First-principles data

At the r2SCAN+rVV10 level, Rb2Al2Sb3 (C2/m) (remark: metallic, and in good metals electrons carry most of the heat) shows a Debye mean of the sound speeds of 1.92 km/s, a highest sound speed in any direction of 3.97 km/s, a lowest sound speed in any direction of 1.11 km/s, an acoustic impedance of a polycrystal of 13.3 MRayl and a least lattice thermal conductivity at 300 K by Cahill's model of 0.35 W/(m K). According to r2SCAN+rVV10, sulvanite Cu3NbS4 (P-43m) has a Debye mean of the sound speeds of 2.87 km/s, a highest sound speed in any direction of 5.03 km/s, a lowest sound speed in any direction of 2.25 km/s, an acoustic impedance of a polycrystal of 19.1 MRayl and a least lattice thermal conductivity at 300 K by Cahill's model of 0.68 W/(m K). At the r2SCAN+U level, Cs3CaCu4(SO4)8 (P1) shows a Debye mean of the sound speeds of 2.26 km/s, a highest sound speed in any direction of 5.26 km/s, a lowest sound speed in any direction of 1.12 km/s, an acoustic impedance of a polycrystal of 13.6 MRayl and a least lattice thermal conductivity at 300 K by Cahill's model of 0.71 W/(m K). According to r2SCAN meta-GGA, NaBiTe2 (#166) has a Debye mean of the sound speeds of 1.88 km/s, a highest sound speed in any direction of 3.34 km/s, a lowest sound speed in any direction of 1.46 km/s, an acoustic impedance of a polycrystal of 18.2 MRayl and a least lattice thermal conductivity at 300 K by Cahill's model of 0.34 W/(m K). According to r2SCAN+rVV10, La2ZrO5 (Pnma) has a Debye mean of the sound speeds of 3.41 km/s, a highest sound speed in any direction of 6.23 km/s, a lowest sound speed in any direction of 2.73 km/s, an acoustic impedance of a polycrystal of 33.2 MRayl and a least lattice thermal conductivity at 300 K by Cahill's model of 0.91 W/(m K). At the r2SCAN+rVV10 level, RbAuBi2 (#10) (remark: metallic, and in good metals electrons carry most of the heat) shows a Debye mean of the sound speeds of 1.00 km/s, a highest sound speed in any direction of 2.82 km/s, a lowest sound speed in any direction of 0.51 km/s, an acoustic impedance of a polycrystal of 16.6 MRayl and a least lattice thermal conductivity at 300 K by Cahill's model of 0.21 W/(m K). According to r2SCAN meta-GGA, FeB2 (Pnma) has a Debye mean of the sound speeds of 7.15 km/s, a highest sound speed in any direction of 11.30 km/s, a lowest sound speed in any direction of 6.08 km/s, an acoustic impedance of a polycrystal of 63.6 MRayl and a least lattice thermal conductivity at 300 K by Cahill's model of 1.94 W/(m K). At the r2SCAN+rVV10 level, GeAs2Se4 (#166) shows a Debye mean of the sound speeds of 2.45 km/s, a highest sound speed in any direction of 4.64 km/s, a lowest sound speed in any direction of 1.90 km/s, an acoustic impedance of a polycrystal of 21.6 MRayl and a least lattice thermal conductivity at 300 K by Cahill's model of 0.56 W/(m K).